First-principles data

When a Hf₄GeSi(101) slab [No. 124] (slab thickness = 4.1 Å) is calculated with DFT-PBEsol, the work function is 3.8 eV. We ran DFT-PBEsol on a SrBaGe₂(010) slab [No. 26] (slab thickness = 12.5 Å) and found that its work function is 2.6 eV. When a MoWTaSi₆(110) slab [No. 107] (slab thickness = 9.1 Å) is calculated with MS-B86bl, the work function is 4.1 eV. When a Ni₂Co₂Fe(110) slab [No. 107] (slab thickness = 3.5 Å) is calculated with DFT-HSE06 (remark: doubtful), the work function is 4.3 eV. When the (110) surface of ScIrCoIn [F-43m] (6.7 Å film) is calculated with DFT-HSE06, the work function is 4.0 eV. When a 2D slab of Ta₂MnS₆ [No. 12] (2 layers thick) is calculated with HSE06+D3(BJ), the work function is 5.4 eV. When a ZnCu₂IrSc₄(10-10) slab [No. 166] (slab thickness = 5.3 Å) is calculated with DFT-r2SCAN, the work function is 3.4 eV. When an AgCa₂(10-10) slab [No. 189] (slab thickness = 14.1 Å) is calculated with GAM, the work function is 2.7 eV.